DFT results

- unmodified WO3(001) in the monoclinic phase, ordered monolayer of the carboxylic acid C8H8O2 (R-COOH → RCOO* + H*, R = benzyl, H* on a surface anion), 1.84 molecules per square nanometre, with 1 in the computational cell: rev-vdW-DF2 (remark: protons moved, so the layer isn't quite the equation's product) mean number of bonds to the surface 1 per molecule, bond length from the molecule's O to the surface's W 2.21 Å